| Formula | System | Method | Remark | (+/0) CTL above the VBM [eV] | Pressure coefficient of the (+1/0) transition level relative to the valence band maximum [meV/GPa] | Rate of change with pressure of E_C − E_T for the (+1/0) level [meV/GPa] |
|---|---|---|---|---|---|---|
| m-hafnium dioxide | substitutional vanadium on the hafnium site, in its lowest form at each charge | HSE06 hybrid DFT | not checked against measurements | 1.59 | -12 | 13 |